Simulation summary

formula & space group & system & functional & remark & defect formation energy [eV] \\
\hline
YAg$_{7}$Al$_{5}$ & C2, no. 5 & neutral Ag$_{\mathrm{Al}}$ defect (site 1 of 3), 26-atom supercell, referenced to the pure elements & r2SCAN+SOC & doubtful: it includes the strain energy of another functional's geometry & -0.01 \\
KMnF4 & P21/c & neutral K interstitial, 24-atom cell, from the pure elements & LDA & doubtful: it includes the strain energy of another functional's geometry & -1.17 \\
Ca$_{3}$CuIn$_{3}$Si$_{2}$ & P31m, no. 157 & neutral Si$_{\mathrm{In}}$ defect, 27-atom supercell, referenced to the pure elements & MACE-MPA-0 (machine-learned potential) & - & 0.42 \\
W$_{2}$CrS$_{4}$Se$_{2}$ & P3m1, no. 156 & neutral V$_{\mathrm{S}}$ defect (site 3 of 4), 36-atom supercell, referenced to the pure elements & PET-OMat-S (machine-learned potential) & doubtful: it includes the strain energy of another functional's geometry & 3.22 \\
Zr$_{4}$NiSn & P4/mcc, no. 124 & neutral V$_{\mathrm{Ni}}$ defect, 24-atom supercell, referenced to the pure elements & HSE06 & doubtful: it includes the strain energy of another functional's geometry & 2.05 \\
PbCdSeTe & R3m, no. 160 & neutral Se$_{\mathrm{Pb}}$ defect, 28-atom supercell, referenced to the pure elements & HSE06 & doubtful: it includes the strain energy of another functional's geometry & 2.15 \\
In4N2PAs & P3m1 & neutral N-on-P antisite, 32-atom cell, from the pure elements & OFR2 & doubtful: it includes the strain energy of another functional's geometry & 0.30 \\
ScSe & P6$_{3}$/mmc, no. 194 & neutral V$_{\mathrm{Sc}}$ defect, 32-atom supercell, Sc-rich conditions & SevenNet-0 (machine-learned potential) & - & 0.64 \\